At the r²SCAN level, WGeSi [Cm] (uniaxial strain ∥ [010]: +2%) shows a lattice constant a of 12.20 Å, a lattice constant b of 4.717 Å, a lattice constant c of 4.599 Å, a density of 10.90 g/cm³, a mean distance to the nearest neighbour of 2.612 Å and a shortest distance from W to its first shell of neighbours of 2.611 Å.
According to HSE03, ordered Mg<sub>0.75</sub>Zn<sub>0.25</sub>O [Cmmm] has a calculated smallest direct gap of 5.056 eV.
According to HSE06@PBE, Si-I has a calculated smallest direct gap of 3.301 eV. When it is measured, the smallest direct gap is 3.4 eV (diamond, approximate).
At the GGA-PBEsol level, Sn<sub>3</sub>PtS<sub>7</sub>Se [R3m] (uniaxial strain ∥ [0001]: +1%) shows a calculated band gap of 0.73 eV.
According to GGA-PBE, a two-dimensional structure of CdBrI (remark: without LO-TO splitting) has a highest zone-center phonon of 153 cm-1.
According to BLYP, InAuO [Cmme] (remark: doubtful: it includes the strain energy of another functional's geometry) has a formation energy of -0.47 eV/atom.
According to SCAN, TiPt<sub>2</sub>NiSi<sub>4</sub> [Pm] (uniaxial strain ∥ [010]: +2.25%) has a calculated band gap of 0.00 eV.
At the HSE06@PBE level, Cs<sub>2</sub>NaAuCl<sub>6</sub> [I4/mmm] (ε<sub>biax</sub> = +2.4% in the (110) plane, all other strains zero) shows a calculated smallest direct gap of 2.341 eV.